## beta-Si₃N₄, S substitutional on N (S(N)), charge +1, C3h symmetry, atom: the defect's S, with 3 Si as neighbours
DFT (r2SCAN) results
highest single-atom vibrational wavenumber with all other atoms frozen: 502 cm⁻¹
Einstein wavenumber along the intermediate principal axis (all other atoms fixed): 502 cm⁻¹
ν̃_E (softest axis, all other atoms fixed): 243 cm⁻¹

## α-quartz SiO₂ (P3₂21), P–C complex (P(Si)–C(O)), charge +1, C1 symmetry, atom: the defect's C, with 1 P and 1 Si as neighbours
HSE06 at r2SCAN's lattice results
highest single-atom vibrational wavenumber with all other atoms frozen: 1037 cm⁻¹

## InGaZnO4 (P2/m), Mg on Zn's site next to Si on Ga's site, Ga and Zn ordered in rows, charge +1, C1 symmetry, atom: the defect's Si, with 4 O as neighbours
DFT (r2SCAN) results
highest single-atom vibrational wavenumber with all other atoms frozen: 662 cm⁻¹
Einstein wavenumber along the intermediate principal axis (all other atoms fixed): 635 cm⁻¹
ν̃_E (softest axis, all other atoms fixed): 528 cm⁻¹

## diamond cubic Si, F–Au complex (Fᵢ–Au(Si)), charge 0, C1 symmetry, atom: the defect's F, with 1 Si as neighbours
DFT (r2SCAN) results
remark: the ground state's spin is unsure; further local modes may be missing
highest single-atom vibrational wavenumber with all other atoms frozen: 675 cm⁻¹
Einstein wavenumber along the intermediate principal axis (all other atoms fixed): 116 cm⁻¹
ν̃_E (softest axis, all other atoms fixed): 99 cm⁻¹

## HfSiO₄ (I4₁/amd), F–B complex (F(O)–B(Si)), charge 0, Cs symmetry, atom: the defect's B, with 3 O as neighbours
DFT (r2SCAN) results
highest single-atom vibrational wavenumber with all other atoms frozen: 1072 cm⁻¹
Einstein wavenumber along the intermediate principal axis (all other atoms fixed): 961 cm⁻¹
ν̃_E (softest axis, all other atoms fixed): 606 cm⁻¹

## zinc-blende SiGe (F-43m), interstitial H next to interstitial O, an ordered alloy, charge +1, C1 symmetry, atom: the defect's H, with 1 O as neighbours
DFT (r2SCAN) results
remark: further local modes may be missing
highest single-atom vibrational wavenumber with all other atoms frozen: 3314 cm⁻¹
Einstein wavenumber along the intermediate principal axis (all other atoms fixed): 1105 cm⁻¹
ν̃_E (softest axis, all other atoms fixed): 349 cm⁻¹

## 4H-SiC, N–As complex (N(C)–As(Si)), 4H polytype, charge 0, Cs symmetry, atom: the defect's N, with 3 Si as neighbours
HSE06 at r2SCAN's lattice results
highest single-atom vibrational wavenumber with all other atoms frozen: 802 cm⁻¹

## monoclinic HfO₂, H–N complex (Hᵢ–N(O)), charge 0, at a 3-fold site of O, C1 symmetry, atom: the defect's H, with 1 N and 2 Hf as neighbours
DFT (r2SCAN) results
highest single-atom vibrational wavenumber with all other atoms frozen: 3282 cm⁻¹
Einstein wavenumber along the intermediate principal axis (all other atoms fixed): 878 cm⁻¹
ν̃_E (softest axis, all other atoms fixed): 667 cm⁻¹